Computed values

compound; system; method; remark; energy required to remove the adatom from the surface to vacuum as a free atom [eV]
lone Bi adatom on the Ru(0001)-(1×1)-H surface with H at the fcc sites; without surface reaction; RPBE; "the same calculation in r2SCAN+rVV10 missed its lab check; includes the adatoms' reaction with the surface's H"; 2.27
Ta monomer on bare RuAl(110); without surface reaction; r2SCAN+rVV10; "this method missed its lab check; the program warned about an electronic state; the slab's magnetism may be an artefact"; 7.54